DFT results

formula & space group & system & functional & remark & formation energy [eV] \\
\hline
ordered W$_{0.5}$Mo$_{0.5}$B$_{2}$ & R3m & neutral W-on-Mo antisite, vs. pure elements, 24 atoms/cell & SevenNet-0 (machine-learned potential) & - & 0.1 \\
Zr2Al & I4/mcm & neutral C interstitial, 24-atom cell, Al-rich & PBEsol & doubtful: it includes the strain energy of another functional's geometry & -0.5 \\
WTiC$_{2}$ & R-3m & neutral W-on-Ti antisite, vs. pure elements, 28 atoms/cell & LDA & doubtful: it includes the strain energy of another functional's geometry & 2.6 \\
ordered Si$_{0.5}$Ge$_{0.5}$ & Cm & neutral Ge vacancy (site 5 of 6), germanium-rich, 36 atoms/cell & PBEsol & doubtful: it includes the strain energy of another functional's geometry & 3.6 \\
Sr2ZrSnO6 & I4/m & neutral Sr vacancy, 30-atom cell, from the pure elements & RPBE & - & 8.7 \\
Sn$_{5}$Si & P-3m1 & neutral Cu interstitial defect, tin-rich, 36 atoms/cell & LDA & doubtful: it includes the strain energy of another functional's geometry & 1.2 \\
CsCl-type TlI & Pm-3m & neutral I interstitial, 32-atom cell, I-rich & r²SCAN & - & 1.4 \\
W$_{3}$Ge$_{2}$Si$_{4}$ & Fmm2 & neutral W vacancy (next to 4 Ge and 6 Si), vs. pure elements, 27 atoms/cell & PBE & - & 2.3 \\
Zr$_{3}$Cu$_{2}$Zn & Fd-3m & neutral Zn-on-Zr antisite, vs. pure elements, 24 atoms/cell & revTPSS & doubtful: it includes the strain energy of another functional's geometry & 0.1 \\
1T-PtSe$_{2}$ & P-3m1 & neutral Pt vacancy, +1.5% biaxial (0001) strain, 27-atom supercell, Pt-rich conditions & PBE+D3(BJ) & - & 2.2 \\
MgNiO2 & R-3m & neutral O interstitial, 28-atom cell, from the pure elements & r²SCAN & - & 2.4 \\
Ru$_2$Cl$_3$Br$_3$ & #38 & point defect V$_\text{Cl}^{×}$ (site 1 of 2), vs. pure elements, 32 atoms/cell & rVV10 & - & 2.6 \\
Sc3Al2N5 & R-3m & neutral Sc vacancy (site 2 of 2), 40-atom cell, from the pure elements & PBEsol & doubtful: it includes the strain energy of another functional's geometry & 9.9 \\
La$_{3}$Si$_{3}$Sb & P-6m2 & neutral Si-on-Sb antisite, vs. pure elements, 28 atoms/cell & PBE & doubtful: it includes the strain energy of another functional's geometry & -0.5 \\
Ge$_{3}$N$_{4}$ & I-43d & neutral Ge vacancy, nitrogen-rich, 28 atoms/cell & optB86b-vdW & doubtful: it includes the strain energy of another functional's geometry & 7.5 \\
Sn5SiGe6 & P3m1 & neutral Sn vacancy (site 1 of 5), 36-atom cell, from the pure elements & RPBE & doubtful: it includes the strain energy of another functional's geometry & 1.0 \\
ZrSnTe & P4/nmm & neutral Sn vacancy, vs. pure elements, 24 atoms/cell & SevenNet-0 (machine-learned potential) & - & 0.4 \\
TiNbSi$_{4}$ & F222 & neutral Ti-on-Nb antisite, vs. pure elements, 36 atoms/cell & PBE & doubtful: it includes the strain energy of another functional's geometry & -0.1 \\
TiTaAl6 & Cmmm & neutral Ta vacancy, 32-atom cell, from the pure elements & PET-OMAD-S (machine-learned potential) & - & 2.0 \\
SnSi$_{2}$ & P3m1 & neutral Si-on-Sn antisite (site 2 of 4), tin-rich, 36 atoms/cell & PBEsol & - & -0.4 \\
RuAl$_{2}$ & P4/mmm & neutral Ru interstitial, ruthenium-rich, 24 atoms/cell & PBEsol & - & -0.8 \\
chalcopyrite LiInTe$_{2}$ & I-42d & neutral Li-on-In antisite, vs. pure elements, 32 atoms/cell & r²SCAN & - & 1.6 \\
Al1 Li1 Se2 & R$\bar{3}$m & neutral aluminum vacancy defect (VAl), 28-atom cell, from the pure elements & MS2 & doubtful: it includes the strain energy of another functional's geometry & 5.0 \\
Cu$_{3}$TeS$_{3}$Cl & R3m & neutral Cu vacancy, vs. pure elements, 32 atoms/cell & optB88-vdW & doubtful: it includes the strain energy of another functional's geometry & 0.5 \\